{"formula": "Bi2PbPo4", "sg": "R-3m, no. 166", "case": "neutral point defect Bi(i), cell size N_atoms = 28", "xc": "OFR2", "theoretical HOMO-LUMO gap [eV]": 0.000}
{"formula": "SnGeSe4", "sg": "C2/c", "case": "sheet, 1 layer", "xc": "r²SCAN+D3(BJ)", "formation energy from the elements [eV atom⁻¹]": -0.2}